Computed values

Q: What does harmonic transition-state theory on RPBE//rev-vdW-DF2 give for the reaction MoCp2Cl2* + Zn* → MoCp2Cl* + ZnCl* on Mo(110) (remark: the path may rise further; the barrier may be far too high, as the path may not begin at the reactant's lowest pose; only an estimate, as no saddle converged)?
A: The lg(kf/s⁻¹) at 200 °C, site-normalised, unit coverages is -7.5, the lg(kf/s⁻¹) at 300 °C, site-normalised, unit coverages is -3.8, the lg(kf/s⁻¹) at 400 °C, site-normalised, unit coverages is -1.2 and the log10(k_rev/s⁻¹) at 300 °C, per site at unit coverages is -21.7.

Q: What does r2SCAN ΔSCF on r2SCAN+rVV10 geometries give for a C atom (bonded to O and 2 C, and to Si of the surface) of intact adsorbed hexafluoroacetylacetone (enol) on bare, unpassivated (001) surface of the C54 polymorph of TiSi2 (0.64 nm⁻² coverage) (remark: its lab check passed, but had no case like this; the thin slab distorts; the surface is metastable, as it has a lower form)?
A: The C 1s binding energy (referenced to the Fermi level, calibrated to one measured line) is 286.88 eV.

Task: estimate the ωB97M-V//ωB97X-D3(BJ) result for the gas-phase dissociative electron attachment e⁻ + acac → CH3C(O)CHCO⁻ + CH3 (parent molecule: the neutral radical of the acetylacetonato ligand) (remark: not checked against measurements).
Answer: minimum energy thermochemically required for the reaction at 0 K 0.54 eV

Q: What does PBE0-D3(BJ)//ωB97X-D3(BJ) give for gaseous Zn(CH2Ph)Cl (name: (benzyl)chlorozinc)?
A: The first vertical ionization energy is 8.38 eV.

Task: estimate the PBEsol ΔSCF on r2SCAN+rVV10 geometries result for a surface O atom (bonded to H and Ga; accepting an H bond from O; level with the surface's top heavy atom; one of 9 alike) of GaN(0001) with OH (θ = 3/4) and H2O (θ = 1/4) coadsorbed on separate top-layer Ga atoms (remark: its lab check passed, but had no case like this; the slab has an unscreened polarization field; the surface is metastable, as it has a lower form).
Answer: vacuum-referenced O 1s core-level binding energy calibrated against one experimental peak 536.25 eV

Task: estimate the r2SCAN+rVV10 result for the etch step *Al + *OH + HF(g) + H2O(g) → *Al-F + H2O(g) + H2O(g) (HF turning OH into H2O, with H2O as the proton's relay) on a-Al2O3 with 7.2 OH/nm² (simulation cell with a 1.11 nm² cross-section parallel to the surface) (remark: not checked against measurements; one patch of a glass that a learned potential made; the surface is metastable, as it has a lower form).
Answer: coadsorption energy of the two molecules before reaction (negative = bound) -1.66 eV, reaction energy from the separated reactants to the separated products -0.52 eV, reaction energy ΔE = E(separated products) − E(separated reactants), best site found -0.73 eV and energy of reaction from the isolated reactants to the adsorbed products, without desorption -1.67 eV

Q: What does dielectric-dependent range-separated hybrid r2SCAN give for an extra C atom at an interstitial site inside free-standing monolayer InSe (remark: the defect holds the carrier little better than the perfect sheet does; such values missed their lab check)?
A: The (+2/+1) CTL above the VBM is -0.21 eV, the (+2/+1) CTL below the CBM is 3.39 eV and the vacuum-referenced (+2/+1) charge transition level is -7.15 eV.

Task: estimate the r2SCAN+rVV10 result for the polar Pca2₁ phase of Hf0.5Zr0.5O2 with 6.25 cat.% Al and 6.25 cat.% Ta ((001) film, biaxial strain ε = -2%, one quasi-random cation arrangement in a Hf14Zr14Al2Ta2O64 cell).
Answer: mean Bader charge on Al atoms 2.60 e, mean Bader charge on Hf atoms 2.72 e, mean Bader charge on Zr atoms 2.69 e, mean Bader charge on Ta atoms 3.04 e and mean Bader charge on O atoms -1.36 e

Q: What does PBEsol ΔSCF on r2SCAN+rVV10 geometries give for an O atom (in C5H13AlO; bonded to C and Al, and to Si of the surface) of reacted AlMe2(OiPr) (inserted into a surface Ge-Si bond) on Si0.5Ge0.5(100)-(2×1):H with one H per dimer atom (0.82 nm⁻² coverage) (remark: its lab check passed, but had no case like this; one random arrangement of the alloy; other products may be lower)?
A: The O 1s XPS peak position on a binding-energy scale zeroed at the adsorbate-free surface's vacuum level and calibrated with one measured line is 537.68 eV.

Q: What does B3LYP-D4/C-PCM with no outer waters give for [Hf(C3H6NO2)(OH)3(H2O)](aq) (distorted octahedral, singlet, ligand bound by 1 amine N and 1 carboxyl O; ligand, in any protonation state: β-alaninate)?
A: The O–H distance for the bond involving the most positive hydrogen atom is 0.971 Å, the zero-point energy is 416.8 kJ/mol and the co-ordination number of the hafnium centre is 6.

Q: What does DFT-PBEsol give for the band of the scissor of NH2 bonded to Si (one mode per cell) at the reacting site before the step N-H* + SiMe3(NMe2) → N-SiMe3* + HNMe2 on α-cristobalite SiO2(101) slab bearing 4.9 NH2 per square nanometer of surface (cell covering 1.6 square nanometres) (remark: not checked against measurements; one of several forms of this termination; rough, from few k-points)?
A: The IR band intensity per simulation cell (sum over both field directions parallel to the surface) is 5.3 km/mol.

Q: What does optB88-vdW//r2SCAN+rVV10 give for the reaction HfCp(NMe2)3 → Hf(C5H5)(NMe2)2* + NMe2* (HfCp(NMe2)3 = (cyclopentadienyl)tris(dimethylamido)hafnium) at a full inhibitor layer of methanesulfonic acid (bound by MeSO3H → CH3SO3* + ½ H2; 5.4 per nm²) on bare (111) face of copper (cell footprint 1.48 nm²) (remark: not checked against measurements; a lower path may exist; a surface atom is drawn up, over an unknown barrier; an inhibitor lifts off the surface, over an unknown barrier; an unconfirmed saddle; includes a rearrangement of the surface; the inhibitors move aside, over an unknown barrier; the reference layer relaxed to a lower form)?
A: The energy of the transition state with respect to the separated reactants is 0.46 eV, the activation barrier from the adsorbed state is 1.40 eV and the shift of the transition-state energy by the inhibitor, inhibited less uninhibited surface, each at its best site is 0.86 eV.

Q: What does DFT-r2SCAN give for a Ga atom (bonded to 4 O; 2.82 Å from the defect) at an O vacancy holding two H (charge 0; as two H on metals; the missing O was bonded to 1 In and 2 Ga; nearest metals Ga at 1.8 Å, In at 2.2 Å, Ga at 2.5 Å, Ga at 2.9 Å and Ga at 3.5 Å) in amorphous In-Ga oxide (In:Ga = 3:1) (remark: such values missed their lab check; a learned potential made the glass; the sign means little, as η is near 1)?
A: The ⁷¹Ga NMR quadrupolar coupling parameter C_Q is -10.0 MHz and the electric field gradient asymmetry parameter is 0.93.

Task: estimate the DFT-r2SCAN result for an O atom (bonded to 1 In, 2 Ga and 1 Zn; 3.05 Å from the defect) at an O vacancy holding one H (charge -1; as H on metal; the missing O was bonded to 2 In and 1 Ga; nearest metals In at 1.7 Å, In at 1.8 Å, In at 2.1 Å, In at 3.0 Å and In at 3.6 Å) in amorphous InGaZnO_x (In/Ga/Zn molar ratio 4/1/1) (remark: not checked against measurements; a learned potential made the glass; it may ionize in a larger cell; metals trap two of the electrons, and in HSE06 such forms are almost never as stable as charge +1; without the cell's charged background, about 0.2 eV higher per unit of positive charge; with the core hole its sign may differ).
Answer: O 1s XPS binding energy shift (initial-state approximation) referenced to the mean of all O sites in the defect-free film -0.05 eV and ΔEB(O 1s, initial state) with respect to the same site in the defect-free cell 0.07 eV

Q: What does r2SCAN+rVV10 give for Gd-doped tetragonal (P42/nmc) ZrO2 with Gd on 6.25% of cation sites and compensating vacancies on 1.56% of O sites (+3% biaxial strain relative to the polar phase's (001) plane, lowest-energy orientation for this phase, one Zr30Gd2O63 SQS cell) (remark: this method missed its lab check; the tetragonal cell is distorted, and is tetragonal only on average)?
A: The energy above the polar Pca2_1 film is -10.5 meV per formula unit.

Task: estimate the LC-ωPBE-D3(BJ)/SMD//B3LYP-D4 with no outer waters result for the aqueous conversion of [Ru(NH3)(OH)4(H2O)] (octahedral, triplet) to [Ru(NH3)(OH)4(H2O)] (octahedral, singlet) (remark: not checked against measurements).
Answer: standard Gibbs energy difference (products − reactants) at 25 °C 34.7 kJ/mol